compound & symmetry & case & theory & remark & D(E) averaged from about 0.2 eV below to about 0.2 eV above EF [states/eV per atom] \\
\hline
Mg-Nb-Pd compound Mg2NbPd3 & No. 123 & (110) surface plane, film thickness 6.2 Å & SG4 & - & 0.574 \\
PdAg & P-6m2 & (11-20) surface, 8.4 Å film & optB88-vdW & doubtful & 0.752 \\
V4AuC2S & No. 187 & (11-20) surface plane, film thickness 6.0 Å & r2SCAN+D3(BJ)-ATM & - & 0.770 \\
HfZrRuRh & F-43m & (110) surface, 4.6 Å film & optB88-vdW & - & 0.726 \\